Compound  Functional  Remark  Density [g/cm3]  Young's modulus (Y) [GPa]  Average atomic coordination  Bond length (mean) [Å]  Formation energy [eV per atom]
melt-quenched amorphous Ge34Si23Se43  r2SCAN+rVV10  a learned potential made the glass  4.147  38.271  3.127  2.399  -0.134